First-principles data

formula & space group & case & theory & result \\
\hline
Zr$_2$CH & P3m1 & - & r2SCAN meta-GGA & maximum magnetic moment on an individual atom 0.11 μB; saturation magnetization 0.14 T; magnitude of the spin polarisation P at the Fermi energy 66 % \\
NiAsO$_3$ & P-31m & - & r2SCAN+U & formation energy per atom -1.31 eV atom⁻¹ \\
FeCo$_4$Al & C2/m & - & r2SCAN+rVV10 & rigidity modulus 104 GPa; modulus of elasticity 264 GPa \\
La$_2$TaN$_3$ & Immm & - & r2SCAN meta-GGA & rigidity modulus 91 GPa; modulus of elasticity 229 GPa \\
SrV$_6$O$_{11}$ & Ama2 & - & r2SCAN+U & formation energy per atom -2.64 eV atom⁻¹ \\
FeCo$_4$Ga$_3$ & P4/mmm & - & r2SCAN meta-GGA & calculated band gap 0.00 eV \\
LaGaSn & P3m1 & - & r2SCAN+rVV10 & volume per atom 26.7 Å^3/atom \\
Cd4SeS3 & Pmn21 & interstitial Ni & r2SCAN+rVV10 & binding energy of a single interstitial Ni atom -1.80 eV; volume occupied by a single inserted Ni atom 10.1 Å³; change in total magnetization of the cell upon insertion of one Ni atom 0.00 μB \\
Ti$_{15}$IrSi$_{16}$ & Cm & - & r2SCAN meta-GGA & rigidity modulus 92 GPa; modulus of elasticity 232 GPa \\
Na2GeSe3 & P21/c & - & r2SCAN meta-GGA & net magnetization 0.00 μB/atom \\
B2 NiGa & Pm-3m & (111) surface, no spin & r2SCAN meta-GGA & work function Φ 4.64 eV \\
Tc$_3$CoRu$_9$ & Pm & - & r2SCAN meta-GGA & volume per atom 13.7 Å^3/atom \\
Zr$_2$Te & Pnma & (101) surface & r2SCAN meta-GGA & surface energy σ 1.25 J/m^2 \\
In$_2$GeTe & I-42d & start: r²SCAN & GW (G0W0@r2SCAN) & calculated band gap 0.31 eV \\
Y2AgSe & Cmcm & (010) surface & the study of adsorption in the RPA (on RPBE's orbitals and structures) & energy of on-top CO relative to the most favourable alternative site in the random-phase approximation -0.38 eV \\
Bi$_7$OsSb$_{24}$S$_{48}$ & P1 & - & HSE06 hybrid DFT & calculated band gap 1.11 eV \\
Sr$_2$ZnAsN & P2$_1$/m & - & the study of doping limits (r2SCAN, against HSE06's band edges) & n-type pinning energy below the CBM -0.09 eV; p-type Fermi level limit above E$_v$ -0.10 eV \\
Li$_3$CoFe$_2$O$_6$ & C2/m & - & r2SCAN meta-GGA & volume per atom 8.7 Å^3/atom \\
Al$_8$Fe$_4$U & No. 139 & (100) slab, slab: large & RPBE & N adsorption energy (RPBE) -1.65 eV; O adsorption energy (RPBE) -1.80 eV; RPBE adsorption energy difference E$_{ads}$(N) − E$_{ads}$(O) 0.15 eV \\
Cd$_2$Pb$_2$Sb$_3$ & C2/m & - & r2SCAN+rVV10 & mass density 7.98 g/cm^3; energy above the convex hull of competing phases 21 meV per atom; cohesive energy per atom 2.52 eV atom⁻¹ \\
LiCd$_2$InSe$_4$ & Cm & (31-1) surface & r2SCAN meta-GGA & surface energy σ 0.39 J/m^2 \\
low-temperature orthorhombic La$_2$NiO$_4$ & - & (001) surface & r2SCAN+U & surface energy σ 1.04 J/m^2 \\
HfTi$_2$C$_3$ & Immm & dilute Ni impurity & r2SCAN meta-GGA & ΔH$_{sol}$(Ni on C site) 2.13 eV; ΔH$_{sol}$(Ni on C site) at saturation 2.41 eV; Ni_C defect relaxation volume ΔV$_{rel}$ 8.7 Å³ \\
Ca2V2O7 & C2/m & - & r2SCAN meta-GGA & net magnetization 0.00 μB/atom \\